Compound  Space group  System  Functional  Remark  Result  measured
Sc<sub>5</sub>Mn<sub>4</sub>Pd  P4/mmm, No. 123  -  DFT-r2SCAN  -  mean atomic volume 19.2 A^3/atom  -
FeNi<sub>9</sub>Cu<sub>2</sub>  P4/mmm, No. 123  -  BLYP  -  electronic density of states near the Fermi level (within about 0.4 eV) 1.134 states/eV per atom; spin polarization around the Fermi energy -54.77 %; largest local spin magnetic moment μ<sub>spin</sub> 2.779 μ_B  -
U<sub>2</sub>Hf  P6/mmm, No. 191  -  rMS-RPBEl  -  formation energy from the elements 0.10 eV atom⁻¹  -
Fe<sub>3</sub>Co<sub>3</sub>Pt<sub>2</sub>  Pmm2, No. 25  -  DFT-PBEsol  -  mean atomic volume 12.0 A^3/atom  -
Nb<sub>3</sub>WPt<sub>4</sub>Si<sub>4</sub>  Pm, No. 6  -  PET-OMat-S (machine-learned potential)  -  minimum optical phonon frequency ω<sub>min</sub> at the Γ point (imaginary modes negative) 81.53 1/cm  -
PtNiCu<sub>3</sub>Al<sub>5</sub>  Cm, No. 8  -  DFT-PBEsol  -  mean atomic volume 13.8 A^3/atom  -
Co7Pt  Fm-3m  +3% biaxial strain in the (001) plane  DFT-PBEsol  -  electronic density of states near the Fermi level (within about 0.2 eV) 1.174 states/eV per atom; spin polarization around the Fermi energy -73.69 %; largest local spin magnetic moment μ<sub>spin</sub> 1.815 μ_B; average of the two in-plane principal stresses (tension taken as positive) 7.412 GPa  -
Na<sub>2</sub>SnSeTe  P2<sub>1</sub>/m, No. 11  -  DFT-PBEsol  -  formation energy from the elements -0.69 eV atom⁻¹  -
FeAl  Pm-3m  -  DFT (LDA)  -  magnetization M 0.32 μB/atom  -
CoAg<sub>2</sub>CuIn<sub>2</sub>  P3m1, No. 156  -  DFT-PBEsol  -  mean atomic volume 16.0 A^3/atom  -
KNaMgCdBi2  Pmm2  -  SCAN+rVV10  doubtful: it includes the strain energy of another functional's geometry  formation energy from the elements -0.43 eV atom⁻¹  -
FeAl<sub>6</sub>Ge<sub>2</sub>  P-62m, No. 189  -  DFT-r2SCAN  -  C<sub>33</sub> 149.0 GPa; C<sub>44</sub> 41.27 GPa; Poisson's ratio (Voigt–Reuss–Hill average) 0.278; polycrystalline longitudinal sound velocity 6.021 km s⁻¹; v<sub>t</sub> (polycrystal) 3.339 km s⁻¹; Debye temperature from elastic constants 441.3 K  -
Y<sub>3</sub>Cd<sub>4</sub>Al<sub>2</sub>  C2/m, No. 12  -  HISS  -  mean atomic volume 23.5 A^3/atom  -
TiRh<sub>4</sub>Al<sub>5</sub>  P4/mmm, No. 123  -0.75% biaxial strain in the (001) plane  DFT-r2SCAN  -  electronic density of states near the Fermi level (within about 0.2 eV) 0.321 states/eV per atom; energy relative to the unstrained structure 1.345 meV per atom; average of the two in-plane principal stresses (tension taken as positive) -2.000 GPa  -
AgSbSeS  R3m  -  HSEsol  -  calculated lowest direct bandgap 1.253 eV; directional harmonic mean hole mass ⟨1/m<sub>h</sub>*⟩⁻¹ 0.236 m₀  -
TaFeIrNi  Pmmm  -  DFT (LDA)  -  electronic density of states near the Fermi level (within about 0.2 eV) 0.786 states/eV per atom; average v<sub>F</sub> 3.008 10⁵ m/s; spin polarization around the Fermi energy -22.64 %; arithmetic mean of the Voigt and Reuss shear moduli 146.1 GPa; modulus of elasticity (Hill average) 372.5 GPa; largest local spin magnetic moment μ<sub>spin</sub> 1.379 μ_B  -
Ni<sub>7</sub>GaAs<sub>2</sub>  I4/mmm, No. 139  -1% biaxial strain in the (001) plane  mBEEF  -  calculated band-gap energy 0.00 eV  -
SrLi<sub>2</sub>Y<sub>3</sub>S<sub>6</sub>  C2/m, No. 12  -  DFT-HSE06  -  minimum optical phonon frequency ω<sub>min</sub> at the Γ point (imaginary modes negative) 67.15 1/cm  -
Fe<sub>2</sub>Pt  P-3m1, No. 164  at 20 GPa  DFT-PBEsol  -  electronic density of states near the Fermi level (within about 0.2 eV) 1.181 states/eV per atom; spin polarization around the Fermi energy -69.11 %; largest local spin magnetic moment μ<sub>spin</sub> 2.724 μ_B  -
Au<sub>2</sub>In<sub>2</sub>S<sub>3</sub>Te  C2, No. 5  -  DFT-PBEsol  -  bulk modulus K 30 GPa  -
Ag4CdHgBr8  Amm2  -  DFT-PBEsol  -  calculated lowest direct bandgap 1.129 eV  -
AgPbOBr  P4/nmm  at 4 GPa  r2SCAN+rVV10  -  lattice parameter along the a axis 3.858 Å; cell length c 12.12 Å; density 7.569 g cm⁻³; average nearest-neighbour interatomic distance 2.508 Å; min. O–1NN distance 2.282 Å; d<sub>max</sub> from O to its first coordination shell 2.282 Å  -
Ca<sub>4</sub>SbBr<sub>5</sub>  C2/m, No. 12  -  DFT-HSE06  -  average Ca-site bond length (6 nearest neighbors) 3.029 Å  -
Zr<sub>4</sub>WMn<sub>5</sub>  P4/mmm, No. 123  -  PET-OMat-S (machine-learned potential)  -  minimum optical phonon frequency ω<sub>min</sub> at the Γ point (imaginary modes negative) 43.62 1/cm  -
Pt<sub>7</sub>Ni<sub>4</sub>  P-1, No. 2  -  TM  -  spin polarization around the Fermi energy -42.48 %; largest local spin magnetic moment μ<sub>spin</sub> 0.896 μ_B  -
zinc-blende BeO  -  -  PBEsol+D3(BJ)  doubtful: it includes the strain energy of another functional's geometry  total energy with respect to the P42/mnm structure -39.47 meV per atom  -
Rb2CaMgSb2  Ima2  -  N12  doubtful: it includes the strain energy of another functional's geometry  relative energy E<sub>rel</sub> (reference: P-4m2 ordering) 9.303 meV per atom  -
TaW7  C2/m  -0.8% uniaxial strain along [100]  SevenNet-0 (machine-learned potential)  -  mean atomic volume 16.4 A^3/atom  -
CuInSn  I-4m2, No. 119  -  DFT (LDA)  doubtful: it includes the strain energy of another functional's geometry  relative energy E<sub>rel</sub> (reference: P42/mmc ordering) -6.146 meV per atom  -
Mg<sub>3</sub>VIr<sub>4</sub>  R-3m, No. 166  -  DFT-r2SCAN  doubtful  formation energy from the elements -0.52 eV atom⁻¹  -
CdZn<sub>5</sub>S<sub>4</sub>Te<sub>2</sub>  R3, No. 146  -  Stillinger-Weber (force field)  -  mean atomic volume 23.7 A^3/atom  -
AlNi  C2/m, No. 12  +3% biaxial strain in the (001) plane  DFT-r2SCAN  -  lattice parameter along the a axis 11.87 Å; length of lattice vector b 4.068 Å; cell length c 6.569 Å; density 5.410 g cm⁻³; average nearest-neighbour interatomic distance 2.405 Å; min. Ni–1NN distance 2.378 Å  unstrained AlNi (Pm-3m): density = 5.9 g/cm³ (298 K)